First-principles data

We ran DFT-PBEsol on trigonal Ge₃C (P3m1) (remark: without LO-TO splitting) and found that its ω_max(Γ) is 753 1/cm. We ran DFT-r2SCAN on L12 Ni₃Ge ((111) plane strained biaxially by -3%) (remark: without LO-TO splitting) and found that its ω_max(Γ) is 342 1/cm.